DFT results

Compound & Space group & Functional & Remark & Formation energy [eV/atom] \\
\hline
Ga$_{4}$AlSb$_{5}$ & Imm2 & LDA & doubtful: it includes the strain energy of another functional's geometry & -0.2 \\
LaYO$_{2}$I$_{2}$ & Imma & PBE+D3(BJ) & - & -3.0 \\
MoReS4 & Pmma & MACE-MPA-0 (machine-learned potential) & doubtful: it includes the strain energy of another functional's geometry & -0.6 \\
MgHgSe2 & R3m & SevenNet-0 (machine-learned potential) & - & -0.7 \\